DFT results

1. NbCuZn (P-6m2), on the lattice of NbIrZn: DFT (r2SCAN) lowest optical phonon at the zone centre (negative if imaginary) 84.09 cm⁻¹, resistivity from phonons at 300 K (in the basal plane) 102.1 μΩ cm, resistivity from phonons at 300 K (along c) 27.55 μΩ cm, electron-phonon coupling constant λ 0.839, electrons' mean free path at 300 K 2.320 nm